r²SCAN gives orthorhombic Na2UTeO7 in Ama2, #40 a B/G of 1.75, a longitudinal wave speed c$_{L}$ of 5.05 km s⁻¹, a transverse wave speed c$_{T}$ of 2.88 km s⁻¹, a Debye sound velocity v$_{D}$ of 3.20 km s⁻¹, a Debye temperature θ$_{D}$ of 400 K and a κ$_{min}$ of 1.1 W m-1 K-1. r²SCAN gives Ca$_{4}$P$_{8}$Sr in C2/m a bandgap pressure coefficient α$_{P}$ of -28.8 meV/GPa, a calculated band-gap deformation potential dE_g/d ln V of 1.57 eV, a calculated direct-gap volume deformation potential a$_{V}$ of 1.64 eV and a bulk modulus B of 54.4 GPa. r²SCAN gives Nb$_{2}$Pd$_{9}$Sc in I4/mmm an elastic constant C$_{11}$ of 257 GPa, an elastic constant C$_{12}$ of 166 GPa, an elastic constant C$_{13}$ of 150 GPa, an elastic constant C$_{33}$ of 267 GPa, an elastic constant C$_{44}$ of 100 GPa and an elastic constant C$_{66}$ of 116 GPa. r²SCAN gives P$_{4}$SiSnZn$_{2}$ in I$\bar{4}$ a B/G of 1.65, a longitudinal wave speed c$_{L}$ of 6.09 km s⁻¹, a transverse wave speed c$_{T}$ of 3.53 km s⁻¹, a Debye sound velocity v$_{D}$ of 3.91 km s⁻¹, a Debye temperature θ$_{D}$ of 424 K and a κ$_{min}$ of 0.97 W m-1 K-1. r2SCAN+rVV10 gives C$_{17}$H$_{18}$N$_{2}$O$_{3}$ in P$\bar{1}$ an electron effective mass of 7.60 m_e. r²SCAN predicts that AgSn$_{2}$Sr in Cmcm has a reflectance at a wavelength of 450 nm of 46 %, a reflectance at a wavelength of 550 nm of 45 %, a reflectance at a wavelength of 633 nm of 47 % and a reflectance at a wavelength of 650 nm of 47 %. r²SCAN gives Co$_{8}$W in I4/mmm a lightness (L*) of 83, a CIE a* of 2, a b* coordinate in CIELAB colour space of 2 and a chroma (C*$_{ab}$) of 2. HSE gives HNRa$_{2}$ in P$\bar{3}$m1 a calculated smallest direct band-gap energy E$_{g}$,dir of 2.37 eV, a calculated E$_{gap}$ with SO coupling of 1.72 eV and a calculated smallest same-k valence-to-conduction gap with SOC of 2.25 eV. r²SCAN predicts that GePdSr$_{2}$ in Amm2 (remark: metallic, and in good metals electrons carry most of the heat) has a Wiedemann–Franz estimate of κ$_{e}$ at room temperature of 10 W m-1 K-1, a B/G of 2.67, a longitudinal wave speed c$_{L}$ of 3.45 km s⁻¹, a transverse wave speed c$_{T}$ of 1.72 km s⁻¹, a Debye sound velocity v$_{D}$ of 1.93 km s⁻¹, a Debye temperature θ$_{D}$ of 187 K and a κ$_{min}$ of 0.41 W m-1 K-1. r²SCAN predicts that Al$_{3}$GeNi$_{4}$ in R3 has a lightness (L*) of 77, a CIE a* of 2, a b* coordinate in CIELAB colour space of 0.00 and a chroma (C*$_{ab}$) of 2. r2SCAN+U predicts that CrAmCmHfO$_{6}$ in F$\bar{4}$3m has an electron effective mass of 26.00 m_e. r²SCAN predicts that Y2NiCu3Ga4 in P-4m2 has an average Bader volume of Y of 15.7 Å^3, an average Bader volume of Ni of 15.9 Å^3, an average Bader volume of Cu of 16.5 Å^3 and an average Bader volume of Ga of 17.3 Å^3. r²SCAN gives FeNi5 in C2/m a ΔE$_{f}$ of -0.06 eV per atom. r²SCAN gives Ga$_{3}$Ti$_{5}$Zn in P6$_{3}$/mcm a maximum integrated spin magnetization within an atomic sphere of 0.51 Bohr magnetons. r²SCAN gives CGa$_{6}$Ti$_{10}$ in P$\bar{3}$1m a resistivity–mean free path product along the worst axis of 36.8 ×10⁻¹⁶ Ω m². r2SCAN+rVV10 shifted to the HSE06 gap gives C14H28MnN2O12S2 in P-1 a refractive index at 48° from [001] at a wavelength of 589 nm of 1.50, a RI at 589 nm (vibration direction 14° from a) of 1.66 and a refractive index at 47° from [001] at a wavelength of 589 nm of 1.66.